Simulation summary

CaH₂ (No. 136) by PBEsol+D3 (remark: doubtful: it includes the strain energy of another functional's geometry) => E − E(P63/mmc) 139.5 meV atom⁻¹
MnNaAsO₄ (No. 82), moments aligned ↑↑↓ by MS-PBEl => largest local spin magnetic moment μ_spin 4.463 μB, energy difference ΔE with respect to the FM-initialised solution -2.570 meV per Mn atom
NiInLi₂F₈ (No. 65), at 9 GPa by DFT (PBEsol) (remark: doubtful) => directionally averaged hole effective mass (harmonic mean) 4.305 mₑ
RhAgCs₂F₆ (No. 225) by LAK => E_f -2.49 eV atom⁻¹
LuCs₃F₆ (No. 225) by DFT (PBEsol) => electron effective mass m* 0.46 mₑ
PdCo₃Fe (No. 44) by r2SCAN meta-GGA => magnetic moment 1.73 μB/atom
hcp Ni by DFT (PBEsol) => isotropic aggregate V_S 3.078 km s⁻¹, Debye temperature from elastic constants 470.6 K; vs experiment: Ni (Fm-3m): transverse speed of sound 2960 m/s, or 2.96 km/s (from measured elastic properties); Ni (phase not stated): Debye temperature 450 K (low-temperature limit, approximate)
Ga₂CuNi₃Hf₂ (No. 156), [0001] axis strained uniaxially by +1.5% by TASK => average DOS within approximately ±0.2 eV of the Fermi level 0.330 states/eV per atom